Calculated properties

compound, space group, case, functional, remark, result
Ga3Ni9C, P4/mmm, -, GGA-PBEsol, "doubtful: the average over energy may be far from the value at the Fermi level itself, and can even change the other way", density of states within about 0.4 eV of the Fermi level 0.703 states/eV per atom
AlCoBi2O6, Pmm2, -2.4% isotropic strain within the (001) plane, rev-vdW-DF2, not the ground state, lattice constant a 3.593 Å; lattice constant b 7.204 Å; lattice constant c 4.810 Å; density 8.001 g/cm³; mean distance to the nearest neighbour 1.921 Å; shortest distance from Bi to its first shell of neighbours 2.266 Å
ZrMoN2, P-6m2, "+1% biaxial strain in the (0001) plane, other dimensions held", r²SCAN, -, "density of states within about 0.2 eV of the Fermi level 0.393 states/eV per atom; mean Fermi velocity 4.516 10⁵ m/s; energy relative to the unstrained cell 4.729 meV/atom; mean in-plane stress, positive in tension 5.796 GPa"
Zr4S7Se, R3m, -, PET-OMat-S (machine-learned potential), -, volume 24 Å³ per atom